Calculated properties

Compound & Symmetry & System & Theory & Remark & Result \\
\hline
a shorted capacitor of polar (Pca21) Hf0.5Zr0.5O2 (001) between IrAl(110) electrodes & - & 8 cation planes thick, ordered alloy, CsCl-type IrAl strained to fit the film, abrupt single-domain model, polarization counted from cubic fluorite & PBEsol on r²SCAN+rVV10 geometries & not checked against measurements & internal electric field along the film normal (positive along the polarization) 1.6 MV/cm \\
Ti substituting for Si at the (211) twin boundary in C11b MoSi2 & - & replacing Si at the most open boundary site, coverage of one solute atom per 0.85 nm² & r²SCAN & not checked against measurements & bulk-to-segregation-site energy difference for the solute, substitutional in bulk MoSi2 as reference (negative = exothermic segregation) -2.22 eV \\
amorphous Si36O75H6 cell representing SiO2 with one OH per six silicon atoms & - & reaction Si-OH + HBr → Si-Br + H2O of one molecule with one Si-OH bond, attack at Si in 4-fold O coordination, leaving O attached to 1 H and 1 Si with a bond angle of 125°, at one 1.61 Å bond selected for a low-energy TS & r²SCAN+rVV10 & this method missed its lab check on reaction energies; the glass is a bond-switching model & Gibbs energy of reaction ΔrG (25 °C, by-product as a free gas, all partial pressures 1 bar) 0.63 eV; Gibbs energy of reaction ΔrG (400 °C, by-product as a free gas, all partial pressures 1 bar) 0.61 eV; Gibbs energy of reaction ΔrG (900 °C, by-product as a free gas, all partial pressures 1 bar) 0.61 eV \\
gas-phase protolysis Rh(EtCp)(cod) + HI → Rh(cod)I + EtCpH & - & EtCpH: 1-ethylcyclopentadiene, cod: 1,5-cyclooctadiene & transition-state theory with Eckart tunneling on ωB97M-V//ωB97X-D3(BJ) & this method missed its lab check on rates & log10 of the high-pressure-limit rate constant (cm³ molecule⁻¹ s⁻¹) at 100 °C -20.6; log10 of the high-pressure-limit rate constant (cm³ molecule⁻¹ s⁻¹) at 200 °C -19.1; log10 of the high-pressure-limit rate constant (cm³ molecule⁻¹ s⁻¹) at 300 °C -18.2; log10 of the high-pressure-limit rate constant (cm³ molecule⁻¹ s⁻¹) at 400 °C -17.5 \\
SiO2(101) (α-cristobalite, 4.9 single silanols/nm²) & - & band of the O-H stretch of weakly hydrogen-bonded OH bonded to Si (one mode per cell) at the reacting site after the step O-H* + Hf(OiPr)4 → O-Hf(OiPr)3* + iPrOH, computational cell 1.6 nm² in area & rev-vdW-DF2 & not checked against measurements; the product may have lower forms & per-cell infrared absorption intensity for light polarized normal to the surface 9.4 km/mol \\
tantalum interstitial in amorphous Zr41Si11N48 & - & relaxed from the largest voids, site-averaged & RPBE on r²SCAN geometries & not checked against measurements; a learned potential made the glass; the glass settled further at some sites & solution energy with bulk tantalum as the reference state 0.59 eV \\
C (carbon) & Fd-3m & (Be(C)–Mg(C)) defect complex, net charge 0, S = 1 spin state, roughly trigonal (C_3v) & r²SCAN on HSE06 geometries & - & N↑ − N↓ summed over all Be atoms 0.01 electrons; N↑ − N↓ summed over all C atoms 1.91 electrons; N↑ − N↓ summed over all Mg atoms 0.09 electrons \\
wurtzite AlN & P63mc & Ti on Al's site next to interstitial H, net spin 1 μB at charge +1 and 0 μB at charge 0, in a metastable form at charge +1 & HISS & one charge is never the lowest (negative U) & ΔQ in the one-dimensional configuration coordinate diagram (+1/0) 1.32 amu^½ Å; maximum displacement of any atom between the q = +1 and q = 0 geometries 0.27 Å \\
AuAl2 (purple plague) & Fm-3m & point defect Rh(Al) & r²SCAN & not checked against measurements & heat of solution of rhodium (references: bulk Rh and bulk Al) 1.15 eV \\
amorphous InGaZnO4 & - & O atom (bonded to 2 In and 1 Ga; 3.54 Å from the defect) at an O vacancy holding one H (charge -1; as H on metal; the missing O was bonded to 2 Ga and 1 Zn; nearest metals Ga at 1.4 Å, Zn at 1.9 Å, Ga at 2.3 Å, Ga at 3.0 Å and Zn at 3.4 Å) & HSE06 on r²SCAN geometries & such values missed their lab check; a learned potential made the glass; it may ionize in a larger cell; metals trap two of the electrons, and in HSE06 such forms are almost never as stable as charge +1 & electric quadrupole coupling constant C_Q of the O-17 nucleus 4.71 MHz \\
single F dopant replacing a host atom 2.3 Å under the Ru(10-11) surface & - & - & BEEF-vdW on rescaled rev-vdW-DF2 geometries & the same calculation in rev-vdW-DF2 missed its lab check on pure metals & F-for-Ru substitutional energy with μ(F) = E(HF, gas) − ½E(H2, gas) and μ(Ru) = E(solid Ru) per atom 4.38 eV; segregation energy relative to the equivalent site 4.4 Å below the surface (negative if this site is favored) 0.00 eV \\
hydroxylated α-Al2O3(0001), with 5.1 terminal OH and 5.1 bridging OH per nm² & - & etch step *Al + *OH + HI(g) → *Al-I + H2O(g) (HI turning OH into H2O), 1.37 nm² cell & r²SCAN+rVV10 & not checked against measurements; a higher saddle may lie on the way; the saddle covers only a later part of the step; the saddle covers only part of the step; the saddle may be that of another motion & activation energy of the reverse reaction starting from the adsorbed products 0.24 eV \\